First-principles data

Task: estimate the PET-MAD-S 1.6 (machine-learned potential) result for MgZn4S3Se2 (R3m) (+1.2% uniaxial strain along [1-100]).
Answer: E(ε) − E(0) 0.742 meV atom⁻¹ and uniaxial stress σ (positive in tension) 0.947 GPa